Calculations on HfP6Sc8 in R-3 (pressure: 1.5 GPa) with DFT-LDA yield a density of states within about 0.4 eV of the Fermi energy of 0.518 states/eV per atom.

Calculations on YUO4 in P4/mmm (+1.6% biaxial strain in the (001) plane) with MACE-MPA-0 (machine-learned potential) yield an average volume per atom of 13.2 Å³/atom.

Calculations on BaPd2Sb2Zr in P-3m1 with r2SCAN meta-GGA yield a lattice parameter along the a axis of 4.582 angstrom, a lattice parameter c of 8.235 angstrom, a ρ of 7.597 g/cm³ and an average distance from each atom to its closest neighbor of 2.884 angstrom.

Calculations on PbSn4S5 in I4 with WC (remark: doubtful: it includes the strain energy of another functional's geometry) yield a ΔE_f of -0.48 eV/atom.

With DFT (PBEsol), we obtain for AlHf2V in P4/mmm (remark: without LO-TO splitting) a top zone-centre optical mode of 268 1/cm.

With r2SCAN+rVV10, we obtain for C10H10At2N2Pd in C2/m a m_h* (harmonic average over directions) of 1.457 m0.

Calculations on Ba2H2S in I4/mmm with PET-MAD-S 1.6 (machine-learned potential) yield an average volume per atom of 22.8 Å³/atom.

With DFT (PBEsol), we obtain for V2Ti2O7 in C2/m a ΔE_f of -2.67 eV/atom.